DFT results

Calculations on Ge₂SbTe₅V (space group P3m1, no. 156) ((0001) in-plane biaxial strain of +1.6%) with HSE06 yield a net moment of 0.22 μB/atom.
Calculations on CrKO₄Sn (space group Cc, no. 9) with r2SCAN yield a net moment of 0.00 μB/atom.
Calculations on CuN₂RbV (space group P4̄m2, no. 115) with r2SCAN+rVV10 yield a net moment of 0.20 μB/atom.
Calculations on B₄Fe₃Os (space group Pm, no. 6) with r2SCAN yield a net moment of 0.75 μB/atom.
With RPBE, we obtain for bcc Fe (P = 2 GPa) a net moment of 2.23 μB/atom. In the lab, Fe (bcc, Im-3m) at ambient pressure shows a saturation moment per atom of 2.2 μB.
Calculations on cubic LaMnO₃ (P = 12 GPa) with r2SCAN yield a net moment of 0.80 μB/atom.
Calculations on Co₆MoW (space group P6̄m2, no. 187) with r2SCAN yield a net moment of 0.45 μB/atom.
Calculations on NbO₆RuSr₂ (space group C2/m, no. 12) ((001) in-plane biaxial strain of +0.8%) with PBEsol yield a net moment of 0.10 μB/atom.
With revPBE, we obtain for CoCuIn₂ (space group P6̄m2, no. 187) (P = 3 GPa) a net moment of 0.22 μB/atom.
With PBEsol, we obtain for Cu3Au-type Ni₃Pt (P = 4 GPa) a net moment of 0.61 μB/atom. As measured, Ni3Pt (Cu3Au type, Pm-3m) at ambient pressure has a saturation moment per atom of 0.415 μB (0 K, ordered state).
With r2SCAN, we obtain for CoF₆Hf (space group Fm3̄m, no. 225) a net moment of 0.38 μB/atom.
Calculations on CoFe₂Pt (space group Cmmm, no. 65) with TPSS yield a net moment of 1.84 μB/atom.
Calculations on Co₃Ir₂Ni (space group C2/m, no. 12) (+2.4% uniaxial strain parallel to [001]) with PBE yield a net moment of 0.96 μB/atom.
Calculations on TiNb2TaO8 (space group Pm) (+2.4% biaxial strain in the (010) plane) with PBE (remark: doubtful) yield a net moment of 0.01 μB/atom.
Calculations on B₆Cr₁₂Mn₁₁ (space group Fm3̄m, no. 225) with PBE yield a net moment of 0.04 μB/atom.
With LAK, we obtain for beta-Fe2PO5 (space group I41/amd) a net moment of 0.00 μB/atom.
With PBE+U, we obtain for Eu₂SbZn₅ (space group Cmcm, no. 63) a net moment of 1.79 μB/atom.
Calculations on MnSb₂W (space group P3̄m1, no. 164) (P = 1.5 GPa) with LAK yield a net moment of 0.41 μB/atom.
With PBE, we obtain for AgCo (space group P6̄m2, no. 187) (-1.2% uniaxial strain parallel to [11̄00]) a net moment of 0.87 μB/atom.
With PBE, we obtain for F₃LiV (space group R3̄, no. 148) a net moment of 0.00 μB/atom.
With LDA, we obtain for Fe3Co3Mg2C2 (space group P4mm) (-0.5% uniaxial strain along [110]) a net moment of 0.49 μB/atom.
With PBEsol, we obtain for Al₅Co₃Cu₄ (space group Cmm2, no. 35) (at the lattice parameters of Ir₃Cu₄Al₅) a net moment of 0.20 μB/atom.
Calculations on CuOSeV (space group Pmm2, no. 25) with TPSS yield a net moment of 0.45 μB/atom.
Calculations on B2 GdZn with PBEsol yield a net moment of 3.76 μB/atom. Experiment gives it a saturation moment per atom of 3.75 μB (printed per Gd atom).